formula; symmetry; method; result
Cr₂MnGaN; Pmm2, orthorhombic; r2SCAN meta-GGA; "average Cr Bader charge 0.80 e; average Mn Bader charge 0.75 e; average Ga Bader charge -0.65 e; average N Bader charge -1.70 e"
BaCe4S8; C2/m; r2SCAN+rVV10; density of states at the Fermi energy 1.58 per eV per atom
C₁₀H₁₂CuN₄O₄; P2₁/c, monoclinic; r2SCAN+rVV10; atomic volume 9.3 A^3/atom
Ba6RhAgAu; P-31c; r2SCAN meta-GGA; "mean Bader atomic volume of barium 45.1 Å³; mean Bader atomic volume of rhodium 45.7 Å³; mean Bader atomic volume of silver 57.3 Å³; mean Bader atomic volume of gold 49.9 Å³"
Hf₄InGaN₂; P6̄m2, hexagonal; r2SCAN meta-GGA; formation enthalpy -1.18 eV atom⁻¹
LuCuZrS₄; Imma, orthorhombic; r2SCAN meta-GGA; "S 3p orbital occupancy per atom 4.7; S 3p-band center vs. VBM (occupied states) -3.27 eV"
Cu₅Au₇Sn; Imm2, orthorhombic; r2SCAN meta-GGA; "mean Bader atomic volume of copper 11.2 Å³; mean Bader atomic volume of gold 19.2 Å³; mean Bader atomic volume of tin 19.4 Å³"
Ta₅Ru₆Rh; Immm, orthorhombic; r2SCAN meta-GGA; "mean Bader atomic volume of tantalum 12.9 Å³; mean Bader atomic volume of ruthenium 17.4 Å³; mean Bader atomic volume of rhodium 16.3 Å³"